Compound; Space group; Method; Splitting between the top two valence bands at the VBM [eV]
Ag2LiO4P; Pmn2_1; a calculation of effective masses (r2SCAN on HSE06's structure, without spin-orbit coupling); 0.05
Na2AgPO4; Pmn21; a calculation of effective masses (r2SCAN on HSE06's structure, without spin-orbit coupling); 0.04
lutetium stannate; P4_12_12; a calculation of effective masses (r2SCAN on HSE06's structure, without spin-orbit coupling); 0.00
Ca2H2O; P-3m1; a calculation of effective masses (r2SCAN on HSE06's structure, without spin-orbit coupling); 2.13